Calculated properties

Task: estimate the r2SCAN result for Ge3Se2Te (space group C2/c, #15).
Answer: avg. NN distance at the Ge site (6 neighbors) 2.881 Å

Task: estimate the r2SCAN result for Ge3SeTe2 (space group C2/c, #15).
Answer: avg. NN distance at the Ge site (6 neighbors) 2.932 Å

Task: estimate the r2SCAN+rVV10 result for Ge2SSe3 (space group C2/m, #12).
Answer: avg. NN distance at the Ge site (6 neighbors) 2.519 Å